Computed values

| formula | space group | case | theory | remark | result |
|---|---|---|---|---|---|
| ZnNa2O2 | R-3m | - | HSE06 | - | lowest optical phonon at the zone centre (negative if imaginary) 99.21 cm⁻¹ |
| AgAl4 | C2/m | on the lattice of AgZn4 | HSE06 | - | density of states within about 0.2 eV of the Fermi level 0.290 states/eV per atom |
| PdAu3 | I4/mmm | - | N12 | - | volume 17 Å³ per atom |
| MnO | Cmc21 | - | B3PW91 | - | net moment 0.0 μB per atom |
| In3AlP2As2 | P3m1 | -4.5% uniaxial strain along [1-100] | r2SCAN | without LO-TO splitting | top optical phonon 389 cm⁻¹ |
| Ru2MoTi | Cmcm | - | HISS | - | volume 14 Å³ per atom |
| cubic pyrochlore calcium pyrotantalate | - | -4.5% uniaxial strain along [111], other dimensions held | r2SCAN | - | energy relative to the unstrained cell 27.62 meV/atom; uniaxial stress, positive in tension -15.60 GPa |
| Cs3RbPd2TeSe3 | P1 | - | PBEsol | - | volume 32 Å³ per atom |
| InY2N | R-3m | - | LAK | - | density of states within about 0.2 eV of the Fermi level 0.489 states/eV per atom; mean Fermi velocity 5.050 10⁵ m/s |
| Zn2CuPd3 | P4/mmm | - | LDA | - | energy of formation -0.5 eV per atom |
| ZnAg2GeTe4 | I-42m | - | rSCAN | - | density of states within about 0.2 eV of the Fermi level 0.063 states/eV per atom |
| Sn3Ni2Cu4Sb3 | R32 | +3% biaxial strain in the (11-20) plane, other dimensions held | r2SCAN | - | density of states within about 0.4 eV of the Fermi level 0.414 states/eV per atom; energy relative to the unstrained cell 20.96 meV/atom; mean in-plane stress, positive in tension 5.608 GPa |